According to PBEsol on HSE06 geometries, interstitial H next to interstitial N in 4H-SiC in P63mc (4H polytype, charge +1, spin 1/2, about Cs symmetry, nucleus: C with 4 Si at 1.84 to 1.91 Å, 2.7 Å from the atom with the most spin, mean of 2 alike) has a ¹³C Fermi contact term a of 14.7 MHz, a dipolar ¹³C hyperfine coupling constant T (A∥ = a_iso + 2T) of 3.18 MHz and a net spin within the atom's Voronoi cell of 0.029 electrons.